Computed values

PBEsol gives a (110)-oriented slab of ErZn (about 7 Å thick, with Lu for the outermost Er) (remark: doubtful) a mean density of states in a window of roughly ±0.2 eV centred on E_F of 1.646 states/eV per atom and a spin polarisation near the Fermi level of -37.89 %.
DD-r2SCANH predicts that a Ti_{Sc} center in Fr2RbScF6 (Fm-3m) (1 in 4) has a theoretical HOMO-LUMO energy gap ΔE_HL of 6.454 eV, a cell spin magnetic moment of 1 μB and a maximum local spin moment of 0.914 μB.
HSE06 gives a neutral H vacancy in BaAlSnH (P3m1) (36-atom cell, from the pure elements) (remark: doubtful: it includes the strain energy of another functional's geometry) an E_form of 0.93 eV.
HSE06 predicts that a neutral Hf-on-Ni antisite (3-fold site) in HfTi2Ni2Si3 (Pm) (32-atom cell, from the pure elements) (remark: doubtful: it includes the strain energy of another functional's geometry) has an E_form of 1.08 eV.